{"formula": "GaTiV2O6", "sg": "R3", "xc": "r2SCAN+U", "E_f [eV atom⁻¹]": -2.59}